Calculations on Mg₄Zn₃ (P6/mmm, no. 191) with r2SCAN meta-GGA yield an electronic density of states near the Fermi level (within about 0.4 eV) of 0.293 states/eV per atom.
With DFT (PBEsol), we obtain for Ti₄GeC₂Bi(112̄0) surface (P6̄m2, no. 187) (6.3 Å film) an electronic density of states near the Fermi level (within about 0.2 eV) of 0.718 states/eV per atom.
With r2SCAN+rVV10, we obtain for Co at the Li position (Co_{Li}) in layered lithium niobite (1 in 8) a substitution energy of 4.2 eV.
With r2SCAN meta-GGA, we obtain for Ta₃AsP₂ (P6̄m2, no. 187) an electronic density of states near the Fermi level (within about 0.4 eV) of 0.169 states/eV per atom.
With SevenNet-l3i5 (machine-learned potential), we obtain for WRhPt (I4mm, no. 107) a formation energy of -0.3 eV atom⁻¹.
With DFT (PBEsol), we obtain for a neutral Sn vacancy (V_{Sn}) in La₃CoAl₃Sn₂ (P31m, no. 157) (27-atom cell, from the pure elements) an E_form of 2.0 eV.
Calculations on SnGe₂SiSe₄S₄ (P2, no. 3) with DFT (PBEsol) yield an average volume per atom of 26 Å3/atom.
Calculations on CoRhF₆(112̄0) surface (R3̄, no. 148) (12.4 Å film) with HISS (remark: doubtful: this k-mesh is coarse for a metal) yield an EA of 7.9 eV.
Calculations on the (001) surface of Ba2InTe4 (P21/m) (9.3 Å film) with HISS (remark: doubtful) yield a WF of 3.3 eV.
Calculations on In at the Ag position (In_{Ag}) (6-fold site) in Zr₃Ag₃S₈ (R3̄m, no. 166) (1 in 6) with r2SCAN+SOC yield an electronic density of states near the Fermi level (within about 0.4 eV) of 0.043 states/eV per atom.
With r2SCAN meta-GGA, we obtain for HgP₂(112̄0) surface (Cm, no. 8) (6.7 Å film) an average nearest-neighbor distance of 2.374 angstrom, a slab thickness d between the centres of the outermost atoms of 5.058 angstrom and a minimum atomic pair distance r_min of 2.185 angstrom.
With r2SCAN meta-GGA, we obtain for P at the S position (P_{S}) (site 1 of 2) in dipotassium disulfide (P6̄2m, no. 189) (1 in 18) a substitution energy of 2.0 eV.